Simulation summary

InCuSiTe4 [I-4], Cd-for-In substitution, 1 out of 5
functional: r2SCAN+SOC
remark: doubtful: it includes the strain energy of another functional's geometry
substitution energy E_sub: 0.37 eV

ZrMg6O8 [Fm-3m], P-for-O substitution (5-fold site), 1 out of 32
functional: PBEsol
substitution energy E_sub: 7.03 eV

Cr3Si [Pm-3n], As substituting for Cr, 1 in 24
functional: vdW-DF-cx
remark: doubtful: it includes the strain energy of another functional's geometry
substitution energy E_sub: 2.35 eV

NbCs2Br2I4 [I4/mmm], Bi-for-Nb substitution, 1 out of 4
functional: vdW-DF-C09
remark: doubtful: it includes the strain energy of another functional's geometry
substitution energy E_sub: 0.39 eV